{"compound": "amorphous SiO₂ with 4.1 F/nm²", "system": "ligand transfer F* + In(CH3)3 → CH3* + InF(CH3)2, which hands CH3 to a top Si atom (originally bonded to 3 O and 1 F), 1.45 nm^2 surface supercell", "method": "HSE06-D3(BJ)//r2SCAN+rVV10", "remark": "r2SCAN+rVV10 missed its lab check on barriers; one patch of a glass that a learned potential made; the surface is metastable, as it has a lower form", "energy barrier from the adsorbed state [eV]": 1.43, "saddle-point energy relative to the separated reactants [eV]": 0.69, "reverse activation energy from the adsorbed products [eV]": 1.27, "overall energy barrier, desorption included (largest energy rise from any state to any later state) [eV]": 1.43}
{"compound": "interstitial H in amorphous In-La oxide (In:La = 5:1)", "system": "mean over sites", "method": "r2SCAN + transition-state theory", "remark": "a learned potential made the glass; not checked against measurements", "log10(k/s⁻¹) of the lowest-barrier metal-to-metal H hop at 100 °C, q = -1": 5.3, "log10(k/s⁻¹) of the lowest-barrier metal-to-metal H hop at 250 °C, q = -1": 7.5, "log10(k/s⁻¹) of the lowest-barrier metal-to-metal H hop at 400 °C, q = -1": 8.7}
{"compound": "amorphous In-Zn oxide (In:Zn = 1:5)", "system": "O atom (bonded to 4 Zn; 2.67 Å from the defect) at interstitial H (charge -1; as a hydroxyl; nearest metals Zn at 2.4 Å, Zn at 2.4 Å, Zn at 2.4 Å, Zn at 2.6 Å and Zn at 2.7 Å)", "method": "HSE06 on r2SCAN geometries", "remark": "such values missed their lab check; a learned potential made the glass; metals trap two of the electrons, and in HSE06 such forms are almost never as stable as charge +1; includes a lasting rearrangement of the glass", "nuclear quadrupole coupling constant C_Q of ¹⁷O [MHz]": 0.89}
{"compound": "amorphous multicomponent oxide with In, Ga and Zn cations in a mole ratio of 1:1:2", "system": "Ga atom (bonded to 4 O; 3.15 Å from the defect) at interstitial H (charge -1; as H on metal; nearest metals Zn at 1.6 Å, Zn at 1.9 Å, Ga at 2.5 Å, Zn at 2.6 Å and Ga at 3.0 Å)", "method": "r2SCAN", "remark": "such values missed their lab check; a learned potential made the glass; usually not the lowest form at this charge", "⁷¹Ga quadrupolar coupling constant C_Q [MHz]": -7.2, "quadrupolar asymmetry parameter η_Q": 0.75}
{"compound": "HfAl₂O₅ glass", "system": "one Ne atom, at one cell's bottleneck, in a ring of 4 Al, 1 Hf and 5 O atoms, centred 1.87 Å from the nearest atom of the undisturbed glass, closest contact Ne to O 2.19 Å", "method": "transition-state theory on r2SCAN+rVV10", "remark": "not checked against measurements; a learned potential made the glass; the top is approximate, as no saddle converged; uncertain by an order of magnitude or more; a real film may be far more permeable", "log₁₀ gas permeability in mol·m/(m²·s·Pa), that cell, dilute limit, 25 °C": -45.0, "log₁₀ gas permeability in mol·m/(m²·s·Pa), that cell, dilute limit, 200 °C": -33.6, "log₁₀ gas permeability in mol·m/(m²·s·Pa), that cell, dilute limit, 400 °C": -27.8}
{"compound": "supported Zn_4 cluster on 1L PtSe₂ (1T polytype)", "system": "most stable isomer lying flat on the surface", "method": "r2SCAN+rVV10", "remark": "the flat form isn't level", "smallest Zn-Zn separation within the cluster [Å]": 2.48, "shortest distance to a surface Se atom [Å]": 2.69, "net atomic charge summed over the cluster, Bader method [e]": 0.90, "net spin magnetisation of the cluster by Hirshfeld partitioning [Bohr magnetons]": 0.0, "E_adh (vs. isolated cluster at its as-adsorbed geometry, positive if bound) [eV]": 1.84}
{"compound": "MgO", "space_group": "Fm-3m", "system": "Fe on Mg's site, charge +1, spin 5/2, about Oh symmetry, nucleus: O with 1 Fe at 2.05 Å and 5 Mg at 2.12 to 2.18 Å, 2.05 Å from the atom with the most spin, mean of 6 alike", "method": "r2SCAN on HSE06 geometries", "¹⁷O NQCC [MHz]": -1.56, "Voronoi spin population of the atom [electrons]": 0.127}
{"compound": "O-site N with added H close to the a-SiO₂/a-InGaZnO₄ interface", "system": "distance from interface 1 into the amorphous InGaZnO₄: 1.3 Å", "method": "HISS", "remark": "one site in one model; includes a wider rearrangement of the stack; an unsure charge correction; the passivant doesn't stay bonded at the defect; not checked against measurements", "binding energy with respect to atomic H (positive = exothermic binding), q = +5 → +5 [eV]": 3.45, "binding energy with respect to atomic H (positive = exothermic binding), q = +4 → +4 [eV]": 3.32, "binding energy of H relative to a free H atom (positive if bound), Fermi level at the VBM of amorphous InGaZnO₄ [eV]": 6.33, "E_bind of H (isolated-atom reference, positive = stable against loss of the atom), E_F at mid-gap of amorphous InGaZnO₄ [eV]": 4.56}
{"compound": "Pb/1H-WSe₂ free-standing monolayer with a four-Se vacancy cluster made of two adjacent empty columns (one Pb atom)", "method": "rev-vdW-DF2 on r2SCAN+rVV10 geometries", "remark": "the same calculation in r2SCAN+rVV10 missed its lab check", "binding energy at the most stable site, relative to the free atom (positive = bound) [eV]": 3.28, "transition-state energy for penetration relative to the free atom [eV]": -1.00, "most favorable site energy, adatom on the perfect sheet as reference [eV]": -2.34, "transition-state energy for passing through the sheet, relative to an adatom on the pristine sheet [eV]": -0.06}
{"compound": "MgZn₃Se₄", "space_group": "P-43m", "system": "vanadium-on-magnesium substitution, ordered alloy", "method": "HSE06", "remark": "this method missed its lab check", "max. stable charge state q [e]": 1, "lowest thermodynamically stable charge state [e]": 0.00}
{"compound": "formation of Si(OH)₃(OOH) and Ge(OH)₄ from H₂O₂ and Si(OH)₃(OGe(OH)₃) in an aqueous medium", "system": "undissociated solutes at 1 mol L⁻¹ in pure water, no explicit solvent molecules", "method": "DLPNO-CCSD(T)/CBS//B3LYP-D4 plus ωB97M-V/SMD solvation", "remark": "checked against only a few measurements", "G(products) − G(reactants) at 25 °C [kJ/mol]": 18.5}
{"compound": "Mo(NH₂)(PF₃)₄* → Mo(NH)(PF₃)₄* + H* on the Mo/N-terminated β-Mo₂N(001) surface", "method": "r2SCAN+rVV10//rev-vdW-DF2", "remark": "the same calculation in rev-vdW-DF2 missed its lab check", "activation energy from the adsorbed reactant [eV]": 1.19}
{"compound": "hydroxyl-terminated monoclinic HfO₂ (-111) (terminal OH: 2.3 nm⁻², bridging OH: 2.3 nm⁻², H₂O: 2.3 nm⁻²)", "system": "N atom (in C6H19HfN3; bonded to 2 C and Hf, and to Hf of the surface) of reacted Hf(NMe2)4 (split into C6H19HfN3 (with H from the slab, on Hf and O) and C2H7N (with H from the slab, with no bond to the surface)), surface coverage 0.76 nm⁻²", "method": "r2SCAN on r2SCAN+rVV10 geometries", "remark": "other products may be lower", "Q_Bader of N (ground state) [e]": -1.31, "N Bader charge (core-hole state, incl. hole charge) [e]": -1.21, "adsorbate's uptake of Bader electrons in response to core ionisation (overstates the charge transfer)": 0.22}
{"compound": "bare Pt(111) surface", "system": "ordered monolayer of the sulfonic acid C8H18O3S (R-SO3H → RSO3* + ½ H2, R = octyl), molecules packed at 3.75 per nm², 1 to a cell", "method": "r2SCAN+rVV10 on rev-vdW-DF2 geometries", "remark": "not checked against measurements", "average reaction energy per adsorbate (uncoated surface and gas as reference, negative = favourable) [eV]": -1.24, "Φ_bare [eV]": 5.84}
{"compound": "shorted metal-ferroelectric-metal structure of Pca2_1 Hf₀.₅Zr₀.₅O₂(001) with W(110) as top and bottom electrodes", "system": "8-cation-layer monodomain film, cation-ordered, sharp interfaces, bcc W electrodes strained to the film lattice, 1/2 excess H per terminal cation at the top interface, P referenced to cubic fluorite and directed toward the top electrode", "method": "PBEsol on r2SCAN+rVV10 geometries", "remark": "not checked against measurements", "n-type Schottky barrier shift at the top interface with respect to the stoichiometric case [eV]": -0.14}
{"compound": "5L MoSe₂ (AbA BcB AbA BcB CaC)", "system": "site order: bottom to top, uppercase = anion", "method": "HSE06 on r2SCAN+rVV10 geometries", "remark": "not checked against measurements", "valence-band maximum (VBM) at Γ vs. vacuum above the slab [eV]": -5.486, "contribution of layer 1 from the bottom to the valence band maximum [%]": 4, "contribution of layer 2 from the bottom to the valence band maximum [%]": 21, "contribution of layer 3 from the bottom to the valence band maximum [%]": 33, "contribution of layer 4 from the bottom to the valence band maximum [%]": 32, "contribution of layer 5 from the bottom to the valence band maximum [%]": 10}
{"compound": "GaAs", "space_group": "F-43m", "system": "Ga vacancy at the undissociated screw dislocation, Burgers vector 1/2⟨110⟩, line along ⟨110⟩, core structure: glide set, reconstructed with a double period, one defect per 16.0 Å of line", "method": "HSE06 on r2SCAN geometries", "remark": "the same calculation in r2SCAN missed its lab check in Si; may include the metastable core's own relaxation", "defect–dislocation binding energy at midgap E_F, q = -1 at the core and q = -2 in the bulk, positive for attraction [eV]": 1.98, "E_b to the dislocation (q = +1, E_b > 0 attractive) [eV]": 2.04, "E_b to the dislocation (q = -1, E_b > 0 attractive) [eV]": 2.26, "E_b to the dislocation (q = -2, E_b > 0 attractive) [eV]": 1.45, "E_b to the dislocation (q = -3, E_b > 0 attractive) [eV]": 0.94}
{"compound": "oxygen vacancy near the a-La₂O₃/a-SiO₂ interface", "system": "distance from interface 1 into the amorphous La₂O₃: 6.1 Å", "method": "HISS", "remark": "one site in one model; shallow levels aren't counted; a nearby site is lower; a lower state of another sort isn't counted; includes a wider rearrangement of the stack; a lower structure may be missing", "lowest-formation-energy charge state with the Fermi level at the valence band edge of amorphous La₂O₃ [e]": 2, "q at E_F = E_CBM of amorphous La₂O₃ [e]": -1}
{"compound": "corundum (Al₂O₃)", "system": "Ga_Al–Si_Al pair, charge 0, spin 1/2, about C3 symmetry, nucleus: Al with 6 O at 1.84 to 2.01 Å, 3.31 Å from the atom with the most spin, mean of 3 alike", "method": "DD-PBE0 on HSE06 geometries", "remark": "this charge is never the stable one; the isotropic part lacks core polarization", "²⁷Al Fermi contact coupling A_iso [MHz]": 3.98, "²⁷Al anisotropic hyperfine constant b (A∥ = a + 2b) [MHz]": 0.56}
{"compound": "sinoite (Si₂N₂O)", "system": "N_O–Hᵢ pair, lowest formation energy configuration for each q", "method": "r2SCAN", "remark": "the pair may not be bound; not checked against measurements", "minimum eigenvalue of the elastic dipole tensor P(q = -2), electron chemical potential at the VBM (positive for a defect that expands the host) [eV]": 5.1, "middle eigenvalue of the elastic dipole tensor, charge state -2, E_F at the valence band maximum (positive for lattice expansion) [eV]": 8.4, "largest elastic dipole eigenvalue at charge -2, Fermi energy at the valence-band maximum (positive if the lattice expands) [eV]": 21.8}
{"compound": "gas-phase dissociation BMe2(Me-amd) → BMe2 + Me-amd", "system": "Me-amd: N,N'-dimethylacetamidinato", "method": "B2GP-PLYP-D3(BJ)//ωB97X-D3(BJ)", "remark": "not checked against measurements", "ΔE_diss(0 K) [eV]": 5.18}
{"compound": "Mg_Ta in ε-TaN(10-11) (N termination, site depth 3.7 Å)", "method": "r2SCAN+rVV10 on rescaled rev-vdW-DF2 geometries", "remark": "the same calculation in rev-vdW-DF2 missed its lab check on pure metals", "substitution energy of Mg for Ta relative to bulk Mg and bulk Ta [eV]": 1.32}
{"compound": "parallel-aligned GaSe homobilayer with AbbA-BccB stacking order", "system": "under +4% biaxial strain, stacking listed bottom to top, anions in uppercase", "method": "rev-vdW-DF2 in Quantum ESPRESSO on VASP's geometries", "remark": "not checked against measurements", "potential step (top vacuum minus bottom vacuum) [mV]": -12.6}
{"compound": "zircon (ZrSiO₄)", "system": "Hᵢ center, spin-polarized, total moment 0 μB at charge state +1 and 1 μB at charge state 0", "method": "r2SCAN", "remark": "one charge is never the lowest (negative U); such values missed their lab check", "reorganization energy in charge state +1, from the optimized geometry of charge state 0 [eV]": 0.62, "S (q = +1, from the q = 0 geometry)": 9.7, "energy of the effective phonon mode at charge +1, 1D configuration coordinate for the +1/0 transition [meV]": 50, "energy of the effective phonon mode at charge 0, 1D configuration coordinate for the +1/0 transition [meV]": 33, "0 K emission peak width (FWHM) for capture of a VBM hole by the 0 charge state [eV]": 0.54}